First-principles data

According to LDA, a sheet of NbSSe (remark: doubtful) has a WF of 6.06 eV.
At the PBE+U level, NaCo₂TlO₄ in C2/m shows an a-axis lattice constant of 22.34 Å, a cell parameter along the b axis of 3.148 Å, a lattice parameter c of 5.455 Å and a β (conventional cell) of 104.0 deg.
At the PBE0 level, HfZr2TiO8 in I-42m (+3% uniaxial strain along [100]) shows a theoretical electronic band gap of 5.78 eV.
At the optB88-vdW level, Pb₄Sn₂Ta₂O₁₃ in Imm2 shows a directionally averaged hole effective mass (harmonic mean) of 1.355 mₑ.
According to SevenNet-0 (machine-learned potential), WTaSiN in Pmm2 (remark: doubtful: it relaxed to a cell whose proportions differ from the given one's by over 8%; without LO-TO splitting) has a top zone-centre optical mode of 413 cm-1.
According to PBE, ZrSi₅C₆ in P3m1 has an average volume per atom of 11.4 Å³ per atom.
At the WC level, Ag₂Si₂O₅ in P2 shows a CBM effective mass of 0.58 mₑ.
At the GLLB-SC level, a two-dimensional (2D) nanosheet of InGaSSe (+0.5% in-plane biaxial strain) shows a theoretical E_g^dir of 2.915 eV.
At the LDA level, TaVN₂ in P6̄ shows a DOS near E_F (about ±0.4 eV) of 0.248 states/eV per atom.
According to HSE06, a two-dimensional (2D) nanosheet of GeP (+1.5% in-plane biaxial strain) has an electron affinity χ of 3.69 eV.
As measured, BaSnO3 (Pm-3m) has a static permittivity of 20 (perovskite, ceramic, 293 K, at 1 MHz). At the PBE level, cubic BaSnO3 in Pm-3m (remark: doubtful) shows a low-frequency dielectric constant of 22.6.
At the PBEsol level, wurtzite AlAs in P6₃mc (uniaxial strain ∥ [112̄0]: -3.6%) shows an E_strain of 10.46 meV per atom and a uniaxial stress (tension positive) of -4.087 GPa.
At the LDA level, CdHg₅Te₆ in C2 shows a wavenumber of the lowest-lying optical phonon at the Brillouin zone centre (negative if imaginary) of 22.74 cm-1.
According to PBE, Ti₂CoCu in P4/mmm (under biaxial strain of -2% in the (100) plane) has a net magnetization of 0.07 Bohr magnetons per atom.
Experimentally, SrSnO3 (perovskite, Pnma) has a density of 6.434 g/cm³ (from unit-cell volume). At the r2SCAN level, cubic SrSnO₃ in Pm3̄m shows an a-axis lattice constant of 4.067 Å, a mass density of 6.278 g/cc, an average nearest-neighbor distance of 2.202 Å, a minimum distance from Sr to its nearest neighbors of 2.876 Å and a longest center-to-vertex distance in the Sr coordination polyhedron of 2.876 Å.
According to LDA, ordered ZnS₀.₅Se₀.₅ in R3m has a heat of formation of -0.71 eV per atom.